Within r2SCAN meta-GGA, a (100) slab of La$_2$O$_5$Re in I4/m (8.9 Å film) is found to have an electron affinity (EA) of 1.81 eV.
A (0001) slab of Cr$_3$N$_2$ in R$\bar{3}$c (4.7 Å film) was studied in MACE-MPA-0 (machine-learned potential), where its surface energy per unit area equals 1.96 J m⁻².
The point defect $\mathrm{V_{Se}}$[0] (site 3 of 4) in Hg$_2$Se$_7$Zn$_5$ in Imm2 (28-atom cell) was studied in HSE06 hybrid DFT, where its calculated maximum gap around the Fermi energy equals 1.789 eV and its calculated ε(lowest unoccupied) − ε(highest occupied) equals 1.789 eV.
A (11$\bar{2}$0) slab of AuNSr$_2$ in R$\bar{3}$m (3.8 Å film) was studied in HSE06 hybrid DFT, where its calculated lowest direct band-gap energy E$_{dir}$ equals 1.416 eV.